First-principles data

We ran HSE06 on the Ca_Ga defect in β-gallium oxide (defect with net charge -1 on a six-coordinate (octahedral) Ga site) and found that its d(Ca–O) for the 5th–6th nearest O atoms is 2.30 Å and its radial spring constant between calcium and the 5th to 6th closest oxygen atoms is 3.3 eV/Å².
We ran binary-encounter-Bethe (BEB) theory on Hartree-Fock orbitals with an ωB97M-V threshold on gaseous InMe3(C2H4) (name: (ethylene)trimethylindium) (remark: not checked against measurements) and found that its Maxwell-averaged electron ionisation rate coefficient ⟨σv⟩ at Te = 2 eV is 6.7e-16 m³/s, its Maxwell-averaged electron ionisation rate coefficient ⟨σv⟩ at Te = 3 eV is 4.6e-15 m³/s, its Maxwell-averaged electron ionisation rate coefficient ⟨σv⟩ at Te = 5 eV is 2.7e-14 m³/s and its Maxwell-averaged electron ionisation rate coefficient ⟨σv⟩ at Te = 10 eV is 1.3e-13 m³/s.
We ran r2SCAN+rVV10 on O-vacancy defect near the interface between Si4O5N2 and Si(001) (0.3 Å into the amorphous Si4O5N2 from interface 1, total charge 0, reaction: Si-Si + H2O → Si-OH + H-Si) (remark: one path at one site in one model; an end point may not be fully relaxed; more than one step, with one saddle converged; the path dips below its start; not checked against measurements) and found that its energy barrier from the initial state to the transition state is 0.44 eV.
We ran RPBE//r2SCAN+rVV10 on the reaction Ga* + 3 F* + 2 Hhfac(g) → Ga vacancy + GaF(hfac)2(g) + 2 HF(g) at a top Ga atom (originally bonded to 5 F) on fivefold site on the (01-12) surface of GaF3 (simulation cell with a 2.01 nm² cross-section parallel to the surface) (remark: r2SCAN+rVV10 missed its lab check on which materials etch) and found that its energy change of the overall reaction per etched atom is 1.90 eV.
When interstitial O in a stack of amorphous Al2O3 between W(110) electrodes with 6.2 more O per nm² (8.6 Å from the electrode's outer plane at interface 1, in the amorphous Al2O3, 8.8×10¹³ per cm²) is calculated with LAK (remark: one site in one model), the charge state adopted at the electrode's Fermi energy is -2 e.
We ran HSE06 on r2SCAN geometries on an O atom (bonded to 1 In, 1 Ga and 2 Zn at 1.84 to 2.16 Å) in amorphous phase of InGaZnO4 (270 K/ps quench) (defect-free quenched configuration #5) (remark: such values missed their lab check; a learned potential made the glass) and found that its NQCC C_Q for ¹⁷O is -2.79 MHz.
When C at the Σ7 (111) twist grain boundary in fcc Cu (interstitial, 2.58 solute atoms/nm²) is calculated with r2SCAN + Landauer transport (remark: this method missed its lab check on pure metals' clean boundaries; the solute changed the boundary's structure; may not be converged), the ΔγGB (specific resistance change from the clean GB) is 0.288 fΩ m², the areal resistance is 0.392 fΩ m², the mean electron reflectance is 30.4 % and the Landauer conductance per unit cross-sectional area is 0.7756 ×10¹⁵ S/m².
We ran PBEsol on a single Ag adatom on Si(111), with one H on each top Si atom (remark: the same calculation in r2SCAN+rVV10 missed its lab check on barriers) and found that its hopping barrier along the easiest diffusion direction is 0.205 eV.
We ran rev-vdW-DF2 on the reaction NiCp(NO)(g) + 2 SiH3CH3(g) → NiSi2(s) + 1/3 CpH(g) + 2/3 C2H2(g) + HCN(g) + CO(g) + 10/3 H2(g) + 2 CH3(g) (remark: this method missed its lab check, putting depositions too far uphill) and found that its reaction energy without zero-point or thermal corrections is 4.77 eV, its reaction Gibbs energy at 200 °C with all gaseous species at partial pressures of 1 bar is 0.72 eV, its reaction Gibbs energy at 300 °C with all gaseous species at partial pressures of 1 bar is 0.00 eV and its reaction Gibbs energy at 400 °C with all gaseous species at partial pressures of 1 bar is -0.73 eV.
When a Ga dangling bond (backed by three N) near the interface of Si3N4 on the polar faces of Al0.25Ga0.75N (0.6 Å into the Al0.25Ga0.75N from interface 1, the metal face, (0001), of Al0.25Ga0.75N against Si3N4, total charge 0, reaction: Ga-H + H′2 → Ga-H′ + HH′) is calculated with r2SCAN+rVV10 + transition-state theory with a kT/h prefactor (remark: one path at one site in one model; the bonds that change differ from those named; not checked against measurements), the decadic logarithm of the forward rate constant in 1/s, corrected for zero-point energy, at 125 °C is 0.5, the decadic logarithm of the forward rate constant in 1/s, corrected for zero-point energy, at 400 °C is 5.8, the decadic logarithm of the ZPVE-corrected rate constant of the reverse reaction in s⁻¹ at 125 °C is 0.5 and the decadic logarithm of the ZPVE-corrected rate constant of the reverse reaction in s⁻¹ at 400 °C is 5.8.
When the Cl–Au pair (neutral atoms, isolated) (lowest-energy state found, classical scattering from the repulsive branch, as a function of c.m. collision energy) is calculated with scalar-relativistic CCSD(T) (remark: not checked against measurements), the σm at 100 eV is 4.16 Å² and the σm at 300 eV is 2.64 Å².
When the loss of one F atom from adsorbed SiH3F to the Mo(321) surface, leaving SiH3* and F* is calculated with optB88-vdW//rev-vdW-DF2 (remark: not checked against measurements), the energy of reaction with all species adsorbed separately is -0.95 eV.
We ran harmonic transition-state theory on RPBE//rev-vdW-DF2 on loss of a C atom from CCN* to give CN* + C* on an Al-terminated θ-CuAl2(001) slab (remark: the surface itself rearranges) and found that its base-10 logarithm of the forward reaction rate constant in s⁻¹ at 200 °C is -8.9, its base-10 logarithm of the forward reaction rate constant in s⁻¹ at 300 °C is -5.0 and its base-10 logarithm of the forward reaction rate constant in s⁻¹ at 400 °C is -2.3.
When the gas-phase reaction GeH3(NiPr2) → GeH4 + iPrN=CMe2 is calculated with ωB97M-V//PBE0-D3(BJ) (remark: not checked against measurements), the reaction enthalpy at 298 K is 56.4 kJ mol⁻¹, the ΔG (298 K, 1 bar) is 9 kJ mol⁻¹, the ΔG (500 K, 1 bar) is -23 kJ mol⁻¹ and the ΔG (700 K, 1 bar) is -55 kJ mol⁻¹.
We ran a collision-limit estimate on ωB97M-V//PBE0-D3(BJ) on the gas-phase reaction SiF3(NMe2) → SiF2(NMe2) + F (remark: not checked against measurements) and found that its common logarithm of an upper bound on the high-pressure-limit rate constant in s⁻¹ at 200 °C is -57.3, its common logarithm of an upper bound on the high-pressure-limit rate constant in s⁻¹ at 300 °C is -44.3 and its common logarithm of an upper bound on the high-pressure-limit rate constant in s⁻¹ at 400 °C is -35.1.
We ran r2SCAN+rVV10 on a shorted metal-ferroelectric-metal structure of Pca2_1 HfO2(001) with N-terminated TaN(111) as top and bottom electrodes (8 cation layers thick, rock-salt TaN strained to match the film, abrupt interfaces, single domain, polarization referenced to cubic fluorite, layers numbered from the interface the polarization points away from) (remark: not checked against measurements; an electrode reconstructed) and found that its out-of-plane polar offset Δz(cation–anion) at cation plane 2 is 0.38 Å, its out-of-plane polar offset Δz(cation–anion) at cation plane 3 is 0.38 Å, its out-of-plane polar offset Δz(cation–anion) at cation plane 4 is 0.38 Å, its out-of-plane polar offset Δz(cation–anion) at cation plane 5 is 0.38 Å, its out-of-plane polar offset Δz(cation–anion) at cation plane 6 is 0.40 Å and its out-of-plane polar offset Δz(cation–anion) at cation plane 7 is 0.40 Å.
We ran RPBE on 4-atom Ta cluster on the Al(111) surface (lowest-energy geometry found, no chemical reaction with the support) (remark: the same calculation in r2SCAN+rVV10 missed its lab check; rests on an intact structure that is metastable against reacting with the surface) and found that its Eb = [n E_adatom/slab − E_cluster/slab − (n − 1) E_slab]/n is 1.68 eV, its E_(N−1) + E1 − EN (adsorbed clusters and isolated adatom) is 1.81 eV, its formation energy per atom with respect to bulk metal is 1.78 eV and its average binding energy per atom of the supported cluster, free-atom reference (positive = bound) is 5.69 eV.
When the gas-phase oxidative addition Ir(acac)(CO)2 + Si2H6 → Ir(SiH3)2(acac)(CO)2 (acac: acetylacetonate) is calculated with PW6B95-D3(BJ)//ωB97X-D3(BJ) (remark: the same calculation in ωB97M-V missed its lab check on activation energies), the ΔH‡(298 K) relative to separated reactants on the singlet surface is 72.5 kJ mol⁻¹.
When gaseous Mn(CO)⁻ (quintet, anion of: carbonylmanganese) is calculated with ωB97X-D3(BJ), the d(Mn–C) is 2.059 Å.
We ran PBEsol ΔSCF on r2SCAN+rVV10 geometries on an N atom (bonded to C and N, and to Ru of the surface) of intact adsorbed benzotriazole on bare (110) face of RuAl (1.00 nm⁻² coverage) (remark: its lab check passed, but had no case like this) and found that its N 1s core-level binding energy (CLBE, Fermi-level reference, aligned to one measured peak) is 399.51 eV.
When the ligand transfer F* + NbCl5 → Cl* + NbFCl4, which hands Cl to a top Si atom (originally bonded to 3 O and 1 F) on F-covered α-cristobalite SiO2(101), 4.9 F per nm² (simulation cell with a 1.63 nm² cross-section parallel to the surface) is calculated with ωB97M-V//r2SCAN+rVV10 with a CCSD(T) cluster correction (remark: not checked against measurements), the adsorption energy before reaction (negative if bound) is -0.45 eV, the energy change of reaction, separated reactants to products after desorption is 0.38 eV, the reaction energy before product desorption, relative to the separated reactants is -0.06 eV and the desorption energy of the product molecule is 0.44 eV.
When Cl substituting for Al at the coincidence interface of Al-terminated θ-CuAl2(001) with TiN(001) (solute coverage 1 atom per 0.72 nm², 1:4 coincidence cell, 0° rotation, TiN strained 0.3% and 0.3%) is calculated with r2SCAN (remark: not checked against measurements; an idealized interface, with no sites tried inside the TiN), the E_seg^FS, substitutional solute from bulk CuAl2 to the CuAl2 fracture surface (negative = bound) is -3.22 eV.
When HfO2 (polar orthorhombic Pca2₁) doped with Bi on 12.5% of the cation sublattice and charge-balanced by vacancies on 3.12% of O sites (stress-free boundary conditions, one quasirandom Hf28Bi4O62 simulation cell, whole-cell polarization switching that swaps polar and spacer layers) is calculated with LDA (remark: not checked against measurements), the polarization switching barrier is 36.7 meV per formula unit, the energy difference between the reversed and initial states at fixed dopant positions is 21.7 meV per formula unit and the c-axis spontaneous polarization, half the polarization change on switching is 44.6 μC/cm2.
We ran r2SCAN on the Zn_i defect in hexagonal lanthanum oxide (at the lowest point of the migration energy curve) (remark: not checked against measurements) and found that its relaxation volume of the defect with charge 0 is 12.3 Å^3.
When the aqueous conversion of [In(C2H3N3)(H2O)5]³⁺ (octahedral, singlet, ligand bound by 1 ring N, protonated at ring N) to [In(C2H3N3)(H2O)6]³⁺ (pentagonal bipyramidal, singlet, ligand bound by 1 ring N, protonated at ring N) (balanced by liquid water; ligand, in any protonation state: 1,2,3-triazole) is calculated with LC-ωPBE-D3(BJ)/SMD//B3LYP-D4 with no outer waters (remark: not checked against measurements), the standard Gibbs free energy change at 25 °C is 25.7 kJ mol⁻¹.
We ran ωB97X-D3(BJ) on gaseous PH2(vinyl)⁺ (doublet, cation of: vinylphosphine) and found that its distance between the central P atom and a coordinating H atom is 1.401 Å, its distance between the central P atom and a coordinating C atom is 1.730 Å, its carbon–phosphorus–hydrogen angle is 113 degrees and its bond angle ∠(H–P–H) is 111 degrees.
When a single Cu adatom on Co(0001) with In in a quarter of its top layer is calculated with RPBE (remark: the same calculation in r2SCAN+rVV10 missed its lab check on metal adatoms; the added element's arrangement is assumed), the ΔE_ads from the free atom (negative = exothermic) is -2.644 eV.
When the gas-phase oxidative addition NbCp(CO)3 + SiH4 → NbH(SiH3)Cp(CO)3 is calculated with transition-state theory with Eckart tunneling on ωB97M-V//ωB97X-D3(BJ) (remark: this method missed its lab check on rates; in ωB97M-V at 300 °C it's limited by collisions, so only an upper bound; overstated, as the saddle lies below the reactants; may be far slower at low pressure), the log10 of the bimolecular rate constant in cm³/(molecule·s) at 100 °C (high-pressure limit) is -9.4, the log10 of the bimolecular rate constant in cm³/(molecule·s) at 200 °C (high-pressure limit) is -9.3, the log10 of the bimolecular rate constant in cm³/(molecule·s) at 300 °C (high-pressure limit) is -9.3 and the log10 of the bimolecular rate constant in cm³/(molecule·s) at 400 °C (high-pressure limit) is -9.3.
When the vapor-phase ligand redistribution RhCl(CO)2 + Al(N(CH3)2)3 → Rh(N(CH3)2)(CO)2 + Al(N(CH3)2)2Cl is calculated with collision-limit rate theory on ωB97M-V//ωB97X-D3(BJ) (remark: not checked against measurements; no saddle was found, and the real rate may be far lower; the pair may be trapped as a complex), the upper limit to log₁₀ k at 100 °C (high-pressure limit, k in cm³ molecule⁻¹ s⁻¹) is -9.6, the upper limit to log₁₀ k at 200 °C (high-pressure limit, k in cm³ molecule⁻¹ s⁻¹) is -9.6, the upper limit to log₁₀ k at 300 °C (high-pressure limit, k in cm³ molecule⁻¹ s⁻¹) is -9.6 and the upper limit to log₁₀ k at 400 °C (high-pressure limit, k in cm³ molecule⁻¹ s⁻¹) is -9.5.
We ran HSE06 ΔSCF on r2SCAN geometries on a Zn atom (neighbours O at 2.05, 2.06, 2.09 and 2.12 Å; H at 1.64 Å; nearest metal Ga at 2.81 Å; 1.64 Å from the defect) at interstitial H (charge -1; as H on metal; nearest metals Zn at 1.6 Å, Zn at 1.8 Å, Ga at 2.8 Å, Ga at 2.9 Å and Ga at 3.1 Å) in a-GaZnO (Ga:Zn = 1:2) (remark: not checked against measurements; a learned potential made the glass; usually not the lowest form at this charge; without the cell's charged background, about 0.2 eV higher per unit of positive charge) and found that its Zn 2p binding energy relative to the average for zinc in the defect-free film is -0.33 eV.
We ran ωB97M-V//ωB97X-D3(BJ) on the reactant complex of the gas-phase abstraction Nb((CH3)3CN)(N(CH3)2)3 + H → Nb(CH3C(CH2)(CH3)N)(N(CH3)2)3 + H2 (doublet state) (remark: not checked against measurements) and found that its H(298 K) − ΣH(free reactants, 298 K) is -36.6 kJ mol⁻¹.
When a Zn atom (neighbours O at 1.93, 2.02, 2.04, 2.05 and 2.28 Å; nearest metal Ga at 2.67 Å; 5.21 Å from the defect) at an O vacancy holding one H (charge 0; as H on metal; the missing O was bonded to 1 In, 1 Ga and 1 Zn; nearest metals In at 1.9 Å, Zn at 2.1 Å, Ga at 2.3 Å, In at 3.3 Å and In at 3.4 Å) in amorphous indium gallium zinc oxide with an atomic ratio of In:Ga:Zn = 2:3:1 is calculated with HSE06 on r2SCAN geometries (remark: not checked against measurements; a learned potential made the glass; it may ionize in a larger cell; the isotropic part lacks core polarization; this form is never the stable one in HSE06), the Fermi contact term a_iso for ⁶⁷Zn is 12.6 MHz, the smallest-magnitude principal value of the ⁶⁷Zn hyperfine tensor is 11.9 MHz, the principal value of A(⁶⁷Zn) with the second-largest magnitude is 12.1 MHz and the principal ⁶⁷Zn hyperfine coupling constant of largest magnitude is 13.7 MHz.